1. MoVS2Te2 (P3m1, No. 156): PBE+D3(BJ) near-Fermi-level density of states (DOS, window half-width ≈ 0.4 eV) 0.344 states/eV per atom, spin polarization ratio near the Fermi energy -25.09 %, maximum atom-resolved spin moment 0.601 μB
2. Al4N2SbP (Pm): LDA near-Fermi-level density of states (DOS, window half-width ≈ 0.4 eV) 0.126 states/eV per atom